DFT results

Li₃O₄Ta (#13), neutral missing lithium atom (site 6 of 6), 48-atom supercell
functional: GGA-PBEsol
net spin moment of the cell: 0.990 μB
largest spin moment on one atom: 0.138 μB

Ba₃Fe₂NbO₉ (#164), neutral missing barium atom (site 1 of 2), 30-atom supercell
functional: r²SCAN
net spin moment of the cell: 16.07 μB
largest spin moment on one atom: 3.503 μB